formula, case, functional, remark, result
"butanal adsorbed on Ru(0001), with a full layer of H in fcc hollows", "coverage 0.99 per nm², intact", r²SCAN+rVV10, "not checked against measurements; at best metastable, as a reacted form is lower in r2SCAN+rVV10", adsorption energy (negative if bound) -0.50 eV
interstitial H near the amorphous-SiO₂-on-amorphous-InGaZnO₄ interface (model 2), "0.4 Å from interface 2 in a-SiO₂, bonded to 1 O for q = +1 and to 1 Zn for q = -1", r2SCAN, "one site in one model; a metastable level in HSE06; the H stays a proton, with its electrons on the stack's own atoms; its depth differs with its charge; the same calculation in HSE06 missed its lab check", "ε(0/-1) − E_VBM, a-InGaZnO₄ 1.31 eV"
iodine loss from adsorbed TiI₃ (TiI₃* → TiI₂* + I*) on the Si/Ti-terminated C54-TiSi₂(131) slab with bulk axes a < b < c, -, r²SCAN+rVV10//rev-vdW-DF2, the same calculation in rev-vdW-DF2 missed its lab check, barrier height from the adsorbed reactant to the transition state 0.15 eV
amorphous indium gallium zinc oxide with an atomic ratio of In:Ga:Zn = 1:3:6, "O atom (bonded to 1 Ga and 3 Zn; 3.88 Å from the defect) at interstitial H (charge -1; as a hydroxyl; nearest metals Zn at 2.3 Å, Zn at 2.4 Å, Ga at 2.4 Å, Zn at 2.7 Å and Zn at 2.9 Å)", r2SCAN, "such values missed their lab check; a learned potential made the glass; metals trap two of the electrons, and in HSE06 such forms are almost never as stable as charge +1; the sign means little, as η is near 1", C_Q(¹⁷O) -2.63 MHz; η_Q 0.98
Si, "carbon–fluorine complex (C_Si–Fᵢ), charge 0, spin 1/2, about Cs symmetry, nucleus: C with 4 Si at 1.95 to 2.01 Å, part of the defect, 1.95 Å from the atom with the most spin", r²SCAN on HSE06 geometries, this charge is never the stable one; probably depends on the cell's size, spin-up minus spin-down electron count in the atom's Voronoi cell 0.033 electrons
amorphous HfO₂ with 6.7 OH/nm², "reaction O-H* + HfCp2Me2 → O-Hf(C5H5)Me2* + CpH (HfCp2Me2 = bis(cyclopentadienyl)dimethylhafnium) at a full inhibitor layer of bis(dimethylamino)dimethylsilane (bound by SiMe2(NMe2)2 + H* → SiC4H12N* + C2H7N; 1.7 per nm²), less one molecule per cell,, 1.19 nm² periodic slab model", r²SCAN+rVV10, not checked against measurements; includes a rearrangement of the surface; one patch of a glass that a learned potential made, reaction energy from the separated reactants to the adsorbed products -0.83 eV
a free-standing (010) film of 6 cation layers cut from polar orthorhombic (Pca21) Hf0.5Zr0.5O2, "polar axis c, Hf and Zr in alternate planes, with 3 H2O taken up on each face per 27 Å² cell", HSE06 on r²SCAN+rVV10 geometries, the same calculation in r2SCAN+rVV10 missed its lab check, "surface energy σ (mean of both faces, relative to the crystal and free H2O at 0 K) -0.28 J m⁻²; average adsorption energy E_ads per H₂O molecule, referenced to the clean slab (negative if favourable) -1.162 eV"
an isolated pair of neutral Br and Cs atoms, "lowest electronic state found, head-on collision, by centre-of-mass energy", scalar-relativistic LDA, not checked against measurements, minimum internuclear distance at a collision energy of 1000 eV 0.689 Å; minimum internuclear distance at a collision energy of 3000 eV 0.4832 Å